DFT results

At the r²SCAN level, S substituting for O (S_O) in rutile germanium(IV) oxide (space group P4_2/mnm) shows a distance from the S atom to its nearest neighbour, O (charge +2) of 1.70 Å, a displacement of the S atom from the lattice site (charge +2) of 0.63 Å, a distance from the S atom to its nearest neighbour, Ge (charge +1) of 2.15 Å, a displacement of the S atom from the lattice site (charge +1) of 0.10 Å, a distance from the S atom to its nearest neighbour, Ge (charge 0) of 2.11 Å and a displacement of the S atom from the lattice site (charge 0) of 0.36 Å.
According to HSE06, S substituting for O (S_O) in tetragonal hafnium(IV) oxide (remark: this charge state isn't settled) has a distance from the S atom to its nearest neighbour, O (charge +4) of 1.58 Å, a displacement of the S atom from the lattice site (charge +4) of 1.20 Å, a distance from the S atom to its nearest neighbour, O (charge +2) of 1.66 Å, a displacement of the S atom from the lattice site (charge +2) of 0.13 Å, a distance from the S atom to its nearest neighbour, Hf (charge 0) of 2.40 Å and a displacement of the S atom from the lattice site (charge 0) of 0.27 Å.